Calculated properties

With MACE-MPA-0 (machine-learned potential), we obtain for the (11-20) surface of InGa4As5 (space group R3m) (8.3 Å film) a surface energy γ of 0.5 J/m².

Calculations on the (100) surface of NbNi3 (space group Pmmn) (4.3 Å film) with LDA (remark: doubtful: it includes the strain energy of another functional's geometry) yield a surface energy γ of 2.8 J/m².

With PBEsol, we obtain for MoTaN₂ (space group P-3m1, #164) a N(E) within ~0.4 eV of E_F of 0.423 states/eV per atom.

With RPBE, we obtain for a (100)-oriented YScO₃ surface (space group C2/m, #12) (t_film = 17.5 Å) a conduction band minimum below the vacuum level of 1.9 eV.

With PET-OMAD-S (machine-learned potential), we obtain for HgTeWO₆ (space group P-42₁m, #113) a lowest zone-center optical phonon frequency (negative if imaginary) of 37.94 cm⁻¹.

With rev-vdW-DF2, we obtain for the (001) surface of TiPt8 (space group I4/mmm) (7.9 Å film) a computed energy band gap of 0.0 eV.

With PBEsol, we obtain for a (11-20)-oriented TaScC₂ surface (space group R-3m, #166) (t_film = 4.8 Å) a N(E) within ~0.2 eV of E_F of 0.483 states/eV per atom.

Calculations on Ge₂Si (space group P-1, #2) with GFN1-xTB (tight binding) yield a computed occupied-unoccupied gap of 0.125 eV.

Calculations on a 2D form of Bi₂OS₂ (space group P4/nmm, #129) (number of layers: 1) with PBE+D3(BJ) yield an ionisation energy of 5.0 eV.

Calculations on aluminum-site beryllium (BeAl) (site 3 of 3) in ordered Ga₀.₅Al₀.₅As (space group P3m1, #156) (on 1 of 12 sublattice sites) with PBEsol (remark: doubtful: it includes the strain energy of another functional's geometry) yield a ΔE_sub of 1.0 eV.

Calculations on the neutral strontium vacancy (VSr) in TiZrSr₂O₆ (space group I4/m, #87) (40-atom simulation cell, with respect to the elemental phases) with PBEsol (remark: doubtful) yield a defect formation energy of 8.8 eV.

Calculations on a 2D form of SnTiHf₂S₈ (space group Cm, #8) (number of layers: 1) with r2SCAN yield a conduction band minimum below the vacuum level of 5.7 eV.